Simulation summary

Hg3Mg3SSe5 in P31m / LDA / calculated band gap: 0.2 eV
Al5Ga in C2/m, (100) facet, 18.1 Å film / PBEsol / calculated band gap: 0.0 eV
Cu2S, slab model of the (001) surface, about 8 Å thick, with Au for the outermost Cu / HSE06 / calculated band gap: 1.9 eV
ordered Na0.5Li0.5Ta0.5Nb0.5O3 in R3 / HSE06@PBE / calculated band gap: 5.1 eV